gaseous GaBr3(C2H4) (name: tribromo(ethylene)gallium) was studied in G0W0@ωB97X-D3(BJ)//ωB97X-D3(BJ) (remark: not checked against measurements), where its electron binding energy of occupied level 8, numbered downward from the highest with degenerate levels taken together equals 16.3 eV, its electron binding energy of occupied level 9, numbered downward from the highest with degenerate levels taken together equals 17.8 eV, its electron binding energy of occupied level 10, numbered downward from the highest with degenerate levels taken together equals 21.0 eV, its electron binding energy of occupied level 11, numbered downward from the highest with degenerate levels taken together equals 23.7 eV, its electron binding energy of occupied level 12, numbered downward from the highest with degenerate levels taken together equals 24.2 eV and its electron binding energy of occupied level 13, numbered downward from the highest with degenerate levels taken together equals 26.1 eV.

The removal of one surface atom as H2O(g) on initially bare amorphous InGaZnO4 surface at an adsorbed HF coverage of 3.4 nm⁻² (simulation cell with a 1.16 nm² cross-section parallel to the surface) was studied in rev-vdW-DF2//r2SCAN+rVV10 (remark: not checked against measurements; a rebuilt layer, which a real surface needn't reach; an upper bound; one patch of a glass that a learned potential made), where its E_removal (easiest site found, any ligands from the surface) equals 2.03 eV.

Be-Ge codoped zincblende AlN with 25% and 25% of the cations replaced, respectively (unstressed, disorder represented by a single Al24Be12Ge12N48 quasirandom cell) was studied in r²SCAN (remark: not checked against measurements), where its energy difference from the wurtzite phase, E − E_wurtzite equals 15.6 meV per formula unit.

Within ωB97M-V/SMD//B3LYP-D4 with no outer waters, [Ta(C9H6NO)(OH)4] in aqueous solution (distorted octahedral, singlet, ligand bound by 1 phenolic O and 1 ring N; ligand, in any protonation state: 8-hydroxyquinolinate) is found to have an intrinsic atomic orbital partial charge on tantalum of 1.97 e, an intrinsic atomic orbital charge on the 8-hydroxyquinolinate ligand of -0.32 e, an average OH ligand charge (IAO) of -0.41 e and a highest IAO charge on any H atom of 0.419 e.